{"formula": "Pd2ZnAl4", "sg": "P4/mmm", "xc": "DFT (r2SCAN)", "average atomic basin volume of palladium from Bader analysis [Å3]": 29.7, "average atomic basin volume of zinc from Bader analysis [Å3]": 14.7, "average atomic basin volume of aluminum from Bader analysis [Å3]": 8.6}
{"formula": "Co5Ir", "sg": "#12", "xc": "DFT (r2SCAN)", "average atomic basin volume of cobalt from Bader analysis [Å3]": 10.7, "average atomic basin volume of iridium from Bader analysis [Å3]": 17.0}
{"formula": "Mg2FeCo3", "sg": "R-3m", "xc": "DFT (r2SCAN)", "average atomic basin volume of magnesium from Bader analysis [Å3]": 5.7, "average atomic basin volume of iron from Bader analysis [Å3]": 16.8, "average atomic basin volume of cobalt from Bader analysis [Å3]": 17.7}
{"formula": "FeScF5", "sg": "P21/c", "xc": "r²SCAN+U", "average atomic basin volume of iron from Bader analysis [Å3]": 11.0, "average atomic basin volume of scandium from Bader analysis [Å3]": 8.1, "average atomic basin volume of fluorine from Bader analysis [Å3]": 16.1}
{"formula": "TaRu4Ga3", "sg": "I4/mmm", "xc": "DFT (r2SCAN)", "average atomic basin volume of tantalum from Bader analysis [Å3]": 12.2, "average atomic basin volume of ruthenium from Bader analysis [Å3]": 16.5, "average atomic basin volume of gallium from Bader analysis [Å3]": 11.2}
{"formula": "Sc2Pd3Au3", "sg": "#155", "xc": "DFT (r2SCAN)", "average atomic basin volume of scandium from Bader analysis [Å3]": 10.5, "average atomic basin volume of palladium from Bader analysis [Å3]": 18.5, "average atomic basin volume of gold from Bader analysis [Å3]": 20.7}
{"formula": "Sr4Au", "sg": "#221", "xc": "DFT (r2SCAN)", "average atomic basin volume of strontium from Bader analysis [Å3]": 43.8, "average atomic basin volume of gold from Bader analysis [Å3]": 64.3}
{"formula": "La2YIr4Ge3", "sg": "#115", "xc": "DFT (r2SCAN)", "average atomic basin volume of lanthanum from Bader analysis [Å3]": 20.8, "average atomic basin volume of yttrium from Bader analysis [Å3]": 14.4, "average atomic basin volume of iridium from Bader analysis [Å3]": 23.5, "average atomic basin volume of germanium from Bader analysis [Å3]": 16.5}
{"formula": "Rb3Ce3PuS8", "sg": "#166", "xc": "r²SCAN+rVV10", "average atomic basin volume of rubidium from Bader analysis [Å3]": 28.7, "average atomic basin volume of cerium from Bader analysis [Å3]": 20.1, "average atomic basin volume of plutonium from Bader analysis [Å3]": 20.1, "average atomic basin volume of sulfur from Bader analysis [Å3]": 34.5}
{"formula": "Li3V2O2(PO4)2", "sg": "#2", "xc": "r²SCAN+U", "average atomic basin volume of lithium from Bader analysis [Å3]": 3.0, "average atomic basin volume of vanadium from Bader analysis [Å3]": 7.4, "average atomic basin volume of phosphorus from Bader analysis [Å3]": 2.7, "average atomic basin volume of oxygen from Bader analysis [Å3]": 14.0}
{"formula": "K4RaH6", "sg": "#63", "xc": "DFT (r2SCAN)", "average atomic basin volume of potassium from Bader analysis [Å3]": 24.0, "average atomic basin volume of radium from Bader analysis [Å3]": 34.7, "average atomic basin volume of hydrogen from Bader analysis [Å3]": 20.0}
{"formula": "Na2(H6TeO6)(SO4)", "sg": "#9", "xc": "DFT (r2SCAN)", "average atomic basin volume of sodium from Bader analysis [Å3]": 8.7, "average atomic basin volume of hydrogen from Bader analysis [Å3]": 1.6, "average atomic basin volume of tellurium from Bader analysis [Å3]": 8.5, "average atomic basin volume of sulfur from Bader analysis [Å3]": 3.6, "average atomic basin volume of oxygen from Bader analysis [Å3]": 16.7}
{"formula": "CaY2Cu", "sg": "#123", "xc": "DFT (r2SCAN)", "average atomic basin volume of calcium from Bader analysis [Å3]": 20.1, "average atomic basin volume of yttrium from Bader analysis [Å3]": 32.2, "average atomic basin volume of copper from Bader analysis [Å3]": 32.2}
{"formula": "ScHfSi2", "sg": "#38", "xc": "DFT (r2SCAN)", "average atomic basin volume of scandium from Bader analysis [Å3]": 11.0, "average atomic basin volume of hafnium from Bader analysis [Å3]": 15.6, "average atomic basin volume of silicon from Bader analysis [Å3]": 21.4}
{"formula": "Np(PO4)Cl", "sg": "#12", "xc": "r²SCAN+U", "average atomic basin volume of neptunium from Bader analysis [Å3]": 16.3, "average atomic basin volume of phosphorus from Bader analysis [Å3]": 2.8, "average atomic basin volume of oxygen from Bader analysis [Å3]": 14.8, "average atomic basin volume of chlorine from Bader analysis [Å3]": 27.1}
{"formula": "BaCa2MgIn4", "sg": "#166", "xc": "DFT (r2SCAN)", "average atomic basin volume of barium from Bader analysis [Å3]": 33.3, "average atomic basin volume of calcium from Bader analysis [Å3]": 15.8, "average atomic basin volume of magnesium from Bader analysis [Å3]": 10.1, "average atomic basin volume of indium from Bader analysis [Å3]": 44.1}